DFT results

HSEsol predicts that NiAs-type aluminum monophosphide has a density of states within about 0.4 eV of the Fermi level of 0.107 states/eV per atom.
r2SCAN predicts that cubic RuPdZnGa in F-43m has a lattice constant a of 6.020 Å, a density of 10.43 g/cm³, a mean distance to the nearest neighbour of 2.607 Å and a shortest distance between two atoms of 2.607 Å.
r2SCAN predicts that a neutral Bi vacancy (site 2 of 2) in rhombohedral Ca3BiO6 in R-3 (40-atom host supercell) has a density of states within about 0.4 eV of the Fermi level of 0.183 states/eV per atom.
HSE06 gives monoclinic MgCdZn4O6 in Pm a calculated widest gap near the Fermi level of 2.253 eV and a calculated gap between filled and empty levels of 2.253 eV.